First-principles data

| Formula | Symmetry | System | Functional | Remark | Result |
|---|---|---|---|---|---|
| cubic antiperovskite Ca3GeO | - | As_Ge | HSE06 | - | transition level above valence band (+1/0) 0.49 eV; transition level below conduction band (+1/0) 0.00 eV |
| ordered Mg0.75Zn0.25O | P4/mmm, No. 123 | O_i | r2SCAN with HSE06 band edges | further charges may be stable | zero phonon line (hole capture at charge -2) 3.56 eV; relaxation energy (hole capture at charge -2) 1.72 eV; mean phonon energy (hole capture at charge -2) 31 meV; lower bound on the Huang Rhys factor (hole capture at charge -2) 55.9; classical barrier to nonradiative capture (hole capture at charge -2) 0.49 eV; emission peak if radiative (hole capture at charge -2) 1.84 eV |
| Ir2RhY4(0001) slab | R-3m, No. 166 | top layer Y, then Ir | r2SCAN | - | tensile surface stress averaged over directions 1.9 N/m |
| Au5GaMg(112) slab | P4/mmm, No. 123 | top layer 2 Au, then MgAuGa | r2SCAN | - | surface energy 0.8 J/m² |
| Pd7Se2 | P21/c, No. 14 | Si as a dilute alloying solute | r2SCAN | it replaces Se; with a chemical potential of -0.8 eV for the replaced atom | heat of solution from its element -2.37 eV |
| Cd4ZnSe5 | R3m | interstitial Cd | HSE06 | further charges may be stable | transition level above valence band (+2/+1) 1.51 eV; transition level below conduction band (+2/+1) 0.06 eV; transition level above valence band (+1/0) 1.55 eV; transition level below conduction band (+1/0) 0.02 eV |
| C4GaTi6 | Cmcm, No. 63 | Ga_Ti–Ti_Ga double antisite, charge: 0 | r2SCAN | - | energy to exchange two nearby atoms 4.37 eV |
| CuSScSe2Sr | Cmcm, No. 63 | Mg_Sc | r2SCAN with HSE06 band edges | - | transition level above valence band (0/-1) 0.02 eV; transition level below conduction band (0/-1) 1.59 eV |
| AgS3Ta | Cmcm, No. 63 | V_Ag[0], Ag-rich | r2SCAN | - | unrelaxed formation energy 0.68 eV; change of net moment 0.0 μB |
| At4GeO12 | P-1, No. 2 | Cl_O, 2i, frac. coords. 0.16 0.24 0.88, atomic μ fixed by the host's decomposition phases | r2SCAN with HSE06 band edges | - | formation energy with Fermi level at valence band top (charge +1) -0.02 eV; formation energy with Fermi level at valence band top (charge 0) 2.47 eV; formation energy with Fermi level at valence band top (charge -1) 4.42 eV |
| zinc-blende Ge0.5Si0.5 | - | Mg_Si | r2SCAN with HSE06 band edges | - | transition level above valence band (0/-1) 0.24 eV; transition level below conduction band (0/-1) 0.86 eV; transition level above valence band (-1/-2) 0.56 eV; transition level below conduction band (-1/-2) 0.54 eV |
| ordered CdTe0.25Se0.25S0.5 | I-42m, No. 121 | - | r2SCAN+rVV10 with HSE06 band edges | - | p type limit above valence band -0.06 eV; n type limit below conduction band -0.75 eV |
| high-temperature clinoenstatite (magnesium metasilicate) | - | Co_Mg, 4e Wyckoff site, (x, y, z) = (0, 0.1, 0.25) | r2SCAN with HSE06 band edges | further charges may be stable | unpaired electrons (charge +2) 1; unpaired electrons (charge 0) 3; unpaired electrons (charge -1) 2 |
| bixbyite indium oxide | - | nearest-neighbor F_i–Ga_In pair | r2SCAN | Ga_In–F_i can rearrange into a lower defect | transition level above valence band (0/-1) 0.49 eV |
| AsPtSe4 | C2/m, No. 12 | - | r2SCAN+rVV10 | - | exfoliation energy 21.4 meV/Å²; exfoliation energy 82 meV/atom; exfoliation energy from a better stacking 22.7 meV/Å²; layer states at Fermi level 0.47 per eV per atom; layer work function 5.16 eV |
| ordered Hg0.25Cd0.75Te(110) slab | P-43m, No. 215 | top layer HgCdTe2, then Cd2Te2, from the bulk band edges | r2SCAN+rVV10 | - | electron affinity 4.7 eV |